Compound	Space group	System	Method	Result
Fe2RhB	Cmcm	-	r²SCAN	formation energy from the elements -0.1 eV atom⁻¹
ZnIr$_{3}$VTi	No. 129	-	r²SCAN	mean atomic volume 14 Å^3/atom
YNi4P2	P42/mnm	-	r²SCAN	formation energy from the elements -0.9 eV atom⁻¹
CoF$_{3}$	No. 127	-	r²SCAN linear response	energy width of the spin-wave dispersion from a linear-response (LR) calculation 107 meV; θ$_{CW}$ (linear response) -607 K; magnon velocity from linear response 35.8 km/s
LaRuIr2Si2	Imma	-	r²SCAN	density 11.35 g/cc; E$_{hull}$ (compound itself excluded from the hull) 7 meV per atom; cohesive energy 6.58 eV atom⁻¹; D(E$_{F}$) 0.35 per eV per atom
Ni$_{2}$Co$_{2}$MgY	No. 44	double counting: fixed, kelvin: 600	PBEsol+DMFT at 600 K with a fixed double counting	share of the density of states projected onto magnetic ions at the poorer gap edge in dynamical mean-field theory (0 if there is no gap or a wide band sets it) 0.0 %
RhNiFe$_{7}$	No. 1	-	r²SCAN	total magnetic moment per atom 2.4 μ_B/atom
Mg$_{4}$Li$_{2}$GeAs$_{2}$	No. 164	-	r²SCAN	mean atomic volume 20 Å^3/atom